Computed values

crystal & space group & system & functional & remark & result \\
\hline
C14 Laves phase Re2U & - & +3% uniaxial strain along [0001] & HSE06 & - & theoretical bandgap energy 0.00 eV \\
W3NbSe7Te & P3m1, no. 156 & - & LDA & doubtful: it includes the strain energy of another functional's geometry & heat of formation -0.60 eV per atom \\
RuB (ruthenium monoboride) & P-6m2, no. 187 & -1.6% uniaxial strain along [11-20] & r²SCAN & - & theoretical bandgap energy 0.00 eV \\
cubic silver tantalate & - & on the lattice of KTaO3 & BLYP & - & bulk modulus 177 GPa \\